compound	space group	functional	formation energy [eV atom⁻¹]
Mg$_3$O$_{12}$Si$_4$	Cc	r2SCAN+rVV10	-2.83
La$_{31}$Sc	Pm-3m	r²SCAN	0.00